{"formula": "fluorinated α-Al2O3(0001), with 10.2 F per nm²", "case": "top Al atom (originally bonded to 3 F and 3 O) carrying 1 NH3, in a rebuilt form of the surface, 1.37 nm² cell", "xc": "r2SCAN+rVV10", "remark": "a state may be metastable; the surface has many rebuilt forms, and lower ones may exist", "Δz of the Al atom (positive outward) [Å]": 0.06}